First-principles data

SrAgSeCl (P4/nmm) | DFT (PBEsol) (remark: doubtful) | mean electronic dielectric constant ε_∞: 6.491 | orientationally averaged refractive index in the long-wavelength limit: 2.548
Zr2Ag3Ge (Pmm2) | MACE-MPA-0 (machine-learned potential) | ΔH_f: -0.17 eV atom⁻¹
LaOsSi3 (I4mm), -1% (001) biaxial strain | PET-OMat-S (machine-learned potential) | mean atomic volume: 18.2 Å³/atom
CsRbNaIrCl6 (F-43m) | vdW-DF3-opt2 (remark: doubtful) | Γ-point frequency of the computational cell's topmost phonon branch: 335.4 1/cm